First-principles data

Task: estimate the r²SCAN result for K$_2$VCl$_3$F (Immm, no. 71) (spins alternating (110) planes).
Answer: highest spin moment of any atom 2.646 μB

Task: estimate the r²SCAN result for Zn3CdGa2N2O4 (P1) (-0.75% uniaxial strain along [100]).
Answer: distance from nitrogen to the furthest atom in its first coordination sphere 2.174 Å and mean ε$_{trans}$ 0.224 %